Relaxed structures from a DFT study of the aqueous cleavage of the Sc-N bond of Sc(OH)F(H2O)-NHSc(OH)2(H2O) (a cluster model of ScN) by HF2⁻; 3 further explicit waters

They can include metastable forms and fragments. Learned potentials proposed many of the starting structures.

The reactants' complex (3 F, 15 H, 1 N, 8 O and 2 Sc atoms, charge -1, singlet), relaxed in B3LYP-D4 in a continuum of water:
29
pbc="F F F"
O -0.919 2.186 0.72
Sc 0.926 1.712 0.08
O 2.088 3.241 -0.195
O 1.34 1.109 2.155
N -0.07 1.255 -1.833
Sc -0.891 -0.768 -1.806
O -2.23 -1.124 -3.173
O -0.669 -2.349 -0.332
F 0.845 -1.345 -2.532
F 1.598 -2.221 0.876
F -2.209 -1.638 1.6
O 2.074 -0.101 -0.395
O 0.123 -1.133 2.76
O -2.204 0.1 -0.268
H -1.075 2.336 1.663
H 1.89 4.181 -0.089
H 0.823 0.288 2.445
H 2.266 0.936 2.387
H -0.786 1.972 -1.984
H -2.076 -1.526 -4.039
H 0.244 -2.375 0.088
H -1.295 -2.215 0.44
H 0.576 1.338 -2.624
H 1.937 -0.924 0.188
H 1.92 -0.449 -1.298
H 0.7 -1.632 2.125
H -0.791 -1.261 2.394
H -1.815 0.936 0.139
H -2.321 -0.529 0.507

The products' complex (3 F, 15 H, 1 N, 8 O and 2 Sc atoms, charge -1, singlet), relaxed in B3LYP-D4 in a continuum of water:
29
pbc="F F F"
O 1.352 2.397 -1.229
Sc -0.298 1.904 -0.117
O -1.149 3.705 -0.151
O 0.917 1.235 1.388
N -1.953 1.223 1.428
Sc 0.23 -2.847 0.197
O -1.741 -1.741 -0.086
O 0.599 -1.284 1.728
F -0.328 -4.022 -1.269
F 2.064 -3.501 0.342
F -0.576 -3.89 1.645
O 0.933 -1.317 -1.245
O -1.066 0.449 -1.342
O 3.031 0.372 -1.051
H 1.258 2.79 -2.107
H -1.964 3.906 0.328
H 0.229 -0.632 -1.426
H 0.733 -0.274 1.591
H -2.908 1.351 1.087
H -1.624 -0.884 -0.607
H 0.18 -1.394 2.593
H -1.851 0.227 1.636
H 1.864 1.375 1.247
H -1.892 1.717 2.322
H 1.773 -0.795 -1.144
H -2.433 -2.244 -0.54
H -1.433 0.642 -2.216
H 2.445 1.185 -1.175
H 3.61 0.348 -1.827

An intermediate (3 F, 15 H, 1 N, 8 O and 2 Sc atoms, charge -1, singlet), relaxed in B3LYP-D4 in a continuum of water:
29
pbc="F F F"
O 2.656 0.373 0.15
Sc 0.953 1.043 1.066
O 1.658 2.541 2.162
O 0.575 -0.805 1.876
N 0.102 1.332 -0.911
Sc -0.577 -0.572 -1.926
O -1.374 -1.236 0.086
O -2.618 0.298 -1.968
F -1.087 -2.36 -2.569
F -0.168 0.135 -3.69
F -3.096 0.694 0.485
O -1.104 1.748 1.696
O 1.377 -3.063 0.68
O 1.397 -1.308 -1.396
H 3.212 1.001 -0.332
H 2.609 2.679 2.273
H -0.692 -1.181 0.814
H 0.24 -0.894 2.779
H 0.804 1.739 -1.535
H -2.091 -0.61 0.368
H -2.915 0.561 -1.037
H -2.743 1.075 -2.535
H -0.682 1.99 -0.926
H -1.294 1.75 2.646
H -1.917 1.359 1.245
H 2.279 -3.299 0.94
H 1.141 -2.264 1.232
H 1.389 -2.089 -0.785
H 1.966 -0.636 -0.886

An intermediate (3 F, 15 H, 1 N, 8 O and 2 Sc atoms, charge -1, singlet), relaxed in B3LYP-D4 in a continuum of water:
29
pbc="F F F"
O 0.04 -0.629 -2.633
Sc -0.739 -0.879 -0.762
O 0.686 -2.224 -0.223
O -2.66 -1.267 -1.244
N -0.181 1.145 -0.261
Sc 2.008 1.67 -0.055
O 2.534 -0.498 0.344
O 1.945 1.08 -2.218
F 1.802 1.839 1.92
F 1.683 3.564 -0.447
F 3.974 1.83 -0.225
O -1.483 -1.046 1.361
O -4.113 -0.396 0.796
O 0.022 0.309 3.143
H -0.516 -0.339 -3.369
H 3.365 -0.769 -0.073
H -2.975 -1.23 -2.158
H -0.953 -0.55 2.041
H -0.511 1.762 -1.01
H 1.86 -1.231 0.144
H 2.77 0.756 -2.608
H 1.223 0.396 -2.454
H 0.526 -2.801 0.537
H -2.419 -0.752 1.436
H -0.65 1.478 0.585
H -3.708 -0.736 -0.055
H -4.755 -1.071 1.063
H 0.521 -0.285 3.724
H 0.705 0.874 2.701

An intermediate (3 F, 15 H, 1 N, 8 O and 2 Sc atoms, charge -1, singlet), relaxed in B3LYP-D4 in a continuum of water:
29
pbc="F F F"
O -3.277 -0.395 2.638
Sc -1.546 -0.337 1.727
O 0.217 -0.528 2.68
O -1.325 1.844 1.735
N -1.471 -0.127 -0.422
Sc 0.522 -0.635 -1.362
O 0.416 -2.466 -0.46
O 1.524 0.236 0.485
F 2.391 -0.805 -2.103
F 0.601 2.702 0.381
F -0.316 -1.076 -3.076
O 0.555 1.565 -1.935
O -1.411 -2.49 1.305
O 3.085 1.551 -3.083
H -3.534 -0.87 3.44
H 0.475 -1.389 3.039
H 1.394 1.777 -2.404
H -0.55 2.237 1.199
H -2.139 -0.764 -0.866
H 1.212 -2.966 -0.232
H 1.167 -0.125 1.347
H 1.317 1.205 0.53
H -1.325 2.291 2.596
H -1.75 0.808 -0.732
H 0.548 2.128 -1.108
H -2.201 -2.92 0.944
H -0.665 -2.588 0.592
H 2.965 0.611 -2.803
H 3.12 1.527 -4.051

The products' complex (3 F, 15 H, 1 N, 8 O and 2 Sc atoms, charge -1, singlet), relaxed in B3LYP-D4 in a continuum of water:
29
pbc="F F F"
O 1.446 0.716 -1.125
Sc 0.166 1.495 0.292
O -0.571 3.019 -1.302
O 0.639 0.106 1.719
N -1.46 2.496 1.699
Sc 0.462 -3.357 -0.694
O -0.975 -1.868 -1.461
O 0.155 -2.338 1.25
F 0.567 -4.006 -2.546
F 1.971 -4.413 -0.011
F -0.959 -4.578 -0.1
O 1.956 -1.762 -1.045
O -1.45 0.364 -0.409
O 1.391 2.995 0.91
H 1.481 1.073 -2.022
H -0.45 3.965 -1.125
H 1.752 -0.746 -1.094
H 0.367 -1.345 1.453
H -2.224 1.86 1.943
H -1.187 -0.941 -1.021
H -0.65 -2.556 1.742
H -1.057 2.816 2.582
H 1.405 0.242 2.294
H -1.895 3.316 1.268
H 2.822 -1.853 -0.622
H -1.014 -1.739 -2.42
H -2.337 0.398 -0.027
H 1.129 3.714 1.499
H -1.48 2.925 -1.626

The products' complex (3 F, 15 H, 1 N, 8 O and 2 Sc atoms, charge -1, singlet), relaxed in B3LYP-D4 in a continuum of water:
29
pbc="F F F"
O 3.332 -0.304 -0.503
Sc 1.325 0.723 0.116
O -0.449 1.725 0.377
O 0.949 -0.822 1.433
N 1.974 2.274 -1.556
Sc -3.004 -1.611 0.397
O -2.605 0.5 -0.141
O -1.49 -1.245 1.974
F -4.332 -1.108 1.753
F -3.032 -3.541 0.761
F -4.242 -1.629 -1.129
O -1.26 -2.045 -0.891
O 0.558 -0.397 -1.472
O 2.478 1.807 1.382
H -0.486 -1.073 1.777
H 3.246 -1.184 -0.904
H 1.532 -0.988 2.186
H -0.828 -2.904 -0.78
H 1.962 3.236 -1.208
H -0.539 2.347 1.112
H -0.512 -1.363 -1.145
H 1.363 2.256 -2.376
H -2.902 0.813 -1.007
H -1.739 -0.642 2.689
H 2.922 2.102 -1.898
H -1.731 1.012 0.081
H 0.442 -0.054 -2.367
H 3.079 2.523 1.137
H 3.99 -0.405 0.203

The reactants' complex (3 F, 15 H, 1 N, 8 O and 2 Sc atoms, charge -1, singlet), relaxed in B3LYP-D4 in a continuum of water:
29
pbc="F F F"
O 0.458 0.548 2.365
Sc 1.003 1.415 0.638
O 2.294 2.902 0.395
O -0.547 2.923 0.824
N -0.013 0.509 -1.026
Sc -1.193 -1.422 -0.795
O -2.66 -0.269 0.293
O 0.583 -2.548 -1.49
F -2.239 -3.049 -0.417
F 2.238 -2.486 0.417
F -2.875 2.163 0.615
O 2.65 -0.009 0.451
O -0.175 -1.759 1.213
O -1.899 -1.258 -2.651
H -2.758 0.748 0.428
H 3.251 2.783 0.331
H -0.436 3.745 0.324
H -1.536 2.639 0.734
H -0.663 1.182 -1.445
H -3.285 -0.706 0.89
H 1.339 -2.573 -0.82
H 0.962 -2.293 -2.344
H 0.659 0.299 -1.771
H 2.523 -1.018 0.43
H 3.388 0.199 -0.141
H 0.734 -2.126 1.081
H -0.023 -0.92 1.741
H -0.185 0.939 2.973
H -1.596 -0.557 -3.243
